DFT results

gaseous AsHBr2, name: dibromoarsine by ωB97M-V//ωB97X-D3(BJ) -> As 4p contribution to the orbital occupied by the extra electron at the optimized anion geometry 75 %, Br 4p contribution to the orbital occupied by the extra electron at the optimized anion geometry 24 %, root-mean-square radius of the excess electron's orbital at the optimized anion geometry 1.9 Å
amorphous multicomponent oxide with In, Ga and Zn cations in a mole ratio of 2:2:1, O atom (bonded to 1 In, 1 Ga and 1 Zn; 3.55 Å from the defect) at interstitial H (charge +1; as a hydroxyl; nearest metals Zn at 2.4 Å, Zn at 2.4 Å, In at 2.7 Å, In at 3.4 Å and Ga at 3.5 Å) by HSE06 on r²SCAN geometries (remark: such values missed their lab check; a learned potential made the glass) -> C_Q (e²qQ/h) of ¹⁷O 3.77 MHz
near-interface oxygen vacancy in a-Al2O3/a-InGaZn4O7, 6.4 Å into the amorphous InGaZn4O7 from interface 1, total charge +2, reaction: H in the O vacancy + H on a nearby anion → the vacancy + H2 by HISS + transition-state theory with a kT/h prefactor (remark: one path at one site in one model; not checked against measurements) -> log10 of the ZPE-corrected forward rate constant in s⁻¹ at 125 °C -2.5, log10 of the ZPE-corrected forward rate constant in s⁻¹ at 400 °C 4.1
α-cristobalite SiO2(101) with 4.9 Q³ silanols per nm², bis(ethylcyclopentadienyl)ruthenium adsorbed on a full inhibitor layer of (dimethylamino)trimethylsilane (bound by SiMe3(NMe2) + H* → SiC3H9* + C2H7N; 2.5 per nm²), less one molecule per cell,, in-plane cell area 1.63 nm², pressure of the gas 10 Pa by transition-state theory on rev-vdW-DF2//r²SCAN+rVV10 (remark: not checked against measurements; with estimated vibrations) -> log10 θ_mol,eq (fractional, non-reactive) at 250 °C -8.1
bare C54-phase TiSi2(001), Si atom (in C3H9Si; bonded to 3 C, and to Si of the surface) of reacted SiHMe3 (split into C3H9Si (on Si and Ti) and H (on Si and Ti)), areal coverage of 0.64 per square nanometer by r²SCAN ΔSCF on r²SCAN+rVV10 geometries (remark: not checked against measurements; the thin slab distorts; the surface is metastable, as it has a lower form; other products may be lower) -> core-level Si 2p3/2 binding-energy shift (relative to Si bonded to H and 3 C in gaseous SiHMe3, after adding the adsorbate-free surface's work function) -2.04 eV, initial-state part of the Si 2p3/2 shift (relative to Si bonded to H and 3 C in gaseous SiHMe3, after adding the adsorbate-free surface's work function) 0.72 eV, final-state (screening) part of the Si 2p3/2 shift (relative to Si bonded to H and 3 C in gaseous SiHMe3, after adding the adsorbate-free surface's work function) -2.76 eV
Ge(100)-(2×1), with one H on each dimer atom, band of the N-C stretch of CH3 bonded to N (mixed with the C-C stretch of CH3 bonded to C; skeletal bend at Hf bonded to Ge and three N; the lower in wavenumber of 2 such; 3 modes per cell) at the reacting site after the step Ge-H* + Hf(NEtMe)4 → Ge-Hf(NEtMe)3* + HNEtMe, 1.3 nm² cell by DFT (PBEsol) (remark: the product may have lower forms) -> ⟨d⟩ of the stretching bonds 1.449 Å
GaN (P63mc) with Mg on 1.39% of the Ga sites (6.1×10²⁰ cm⁻³), periodic array of neutral dopants, at the undoped r2SCAN lattice, no spin-orbit coupling by TASK on r²SCAN geometries (remark: not checked against measurements) -> rigid-band E_V − E_F of the undoped host at the same hole density 0.106 eV, rigid-band density of states at the Fermi level of the undoped host at the same hole concentration 9.2e+21 per eV per cm³
amorphous InZnO_x (In/Zn = 1/2), O atom (neighbours Zn at 2.00 Å (which has 4 O), In at 2.08 Å (5 O), In at 2.10 Å (6 O), Zn at 2.39 Å (5 O); 2.55 Å from the defect) at an O vacancy holding two H (charge 0; as two H on metals; the missing O was bonded to 2 In and 2 Zn; nearest metals Zn at 1.9 Å, In at 2.1 Å, In at 2.2 Å, Zn at 3.0 Å and Zn at 3.3 Å) by r2SCAN meta-GGA (remark: such values missed their lab check; a learned potential made the glass; the sign means little, as η is near 1) -> C_Q (e²qQ/h) of ¹⁷O -4.41 MHz, electric field gradient asymmetry parameter 0.94